Computed values

| crystal | symmetry | functional | result |
|---|---|---|---|
| Na2MnRh2Se6 | C2/m | r2SCAN | mean atoms-in-molecules (AIM) charge on Na 0.86 e; mean atoms-in-molecules (AIM) charge on Mn 1.18 e; mean atoms-in-molecules (AIM) charge on Rh 0.39 e; mean atoms-in-molecules (AIM) charge on Se -0.61 e |
| ScCu₄Zn₈ | I4/mmm, No. 139 | r2SCAN | C11 216 GPa; C12 55.1 GPa; C13 77.1 GPa; C33 180 GPa; C44 42.5 GPa; C66 27.0 GPa |
| Nb₂RhSe₆ | C2/m, No. 12 | r2SCAN+rVV10 | colour parameter L* 67; a* coordinate in CIELAB color space 2; CIELAB yellow-blue coordinate b* -2; chroma C* 3 |
| Ti₂AuIn | P4/mmm, No. 123 | r2SCAN | principal EFG component V_zz at the Ti site -1.46 ×10²¹ V/m²; electric field gradient asymmetry η at the titanium nucleus 0.61; modulus of the titanium nuclear quadrupole coupling e²Qq/h 8.70 MHz; frequency of the uppermost Ti NQR line 1.79 MHz; principal EFG component V_zz at the In site -14.1 ×10²¹ V/m²; electric field gradient asymmetry η at the indium nucleus 0.00 |